Simulation summary

formula & system & functional & remark & result \\
\hline
(101) surface of α-cristobalite SiO$_2$ with a single-silanol density of 4.9 nm⁻² & C atom (in C8H21HfN2O; bonded to 3 H and C; one of 4 alike) of the adsorbed product of the step O-Hf(NEt2)3* + H2O → O-Hf(NEt2)2(OH)* + HNEt2 (earlier: Hf(NEt2)4 binds at O-H and loses NEt2 as HNEt2), adsorbate coverage of 0.61 per nm² & r2SCAN+rVV10 & the product may have lower forms & carbon–hydrogen bond length 1.09 angstrom; r(C-C) 1.53 angstrom; height along the surface normal, measured from the adsorbate-free slab's topmost heavy atom 5.0 angstrom \\
gas-phase dissociation Ge(CH2tBu)Cl3 → GeCl3 + CH2tBu & - & r2SCAN-D4//ωB97X-D3(BJ) & not checked against measurements & bond strength (BDE, 0 K) 2.96 eV \\
gas-phase dissociative ionization e⁻ + Co(C2Me2)(CO)(NO) → Co(C2Me2)(CO) + NO⁺ + 2 e⁻ & C2Me2: 2-butyne & ωB97M-V//ωB97X-D3(BJ) & not checked against measurements; far from the other functionals; spin-contaminated & 0 K thermochemical threshold energy 11.19 eV \\
gaseous Co(C2H4) & name: (ethylene)cobalt & r2SCAN-D4//ωB97X-D3(BJ) & not checked against measurements; the double hybrid and the other functionals disagree; a ground state's spin is unsure & ionization energy without geometry relaxation 6.32 eV \\
bare molybdenum(110) & reaction Mo(cht)(CO)3 → Mo(cht)(CO)3* (between the inhibitors; Mo(cht)(CO)3 = tricarbonyl(cycloheptatriene)molybdenum) at a full inhibitor layer of ethanol (bound by EtOH → C2H5O* + ½ H2; 5.9 per nm²), surface cell area 1.54 nm² & rev-vdW-DF2//r2SCAN+rVV10 & not checked against measurements; the inhibitors move aside, over an unknown barrier; the top may be a constrained point on the way into the layer & apparent barrier (transition state vs. separated reactants) 1.60 eV; activation energy E$_a$ referenced to the adsorbed state 2.12 eV \\
hydroxylated m-ZrO$_2$($\bar{1}$11) with 4.5 bridging OH/nm² & reaction C4H12NOSi* + H2 → C4H13NOSi + H* at a full inhibitor layer of bis(dimethylamino)dimethylsilane (bound by SiMe2(NMe2)2 + H* → SiC4H12N* + C2H7N; 2.3 per nm²), surface cell area 1.33 nm² & optB88-vdW//r2SCAN+rVV10 & r2SCAN+rVV10 missed its lab check on layers' densities and losses; other bonds change too & reaction energy to the fully separated products, referenced to the separated reactants 2.92 eV; energy required to desorb the gaseous product 1.42 eV \\
pair of neutral As and Y atoms in vacuum & lowest-lying state found, measured from the free-atom dissociation limit & scalar-relativistic CCSD(T) & not checked against measurements; less sure, as one determinant describes the pair poorly & E$_{int}$ at R = 1.4 Å 31.24 eV \\
gaseous TaCl4(dmae)⁻ & doublet, anion of: tetrachloro(2-dimethylaminoethoxo)tantalum & ωB97X-D3(BJ) & - & Ta Hirshfeld charge 0.45 e; lowest Hirshfeld partial charge on any Cl atom -0.34 e; highest Hirshfeld charge on any Cl atom -0.27 e; Hirshfeld charge on the 2-dimethylaminoethoxo ligand -0.18 e; Hirshfeld spin on Ta 0.78; lowest spin population on an individual chlorine atom from Hirshfeld analysis 0.01 \\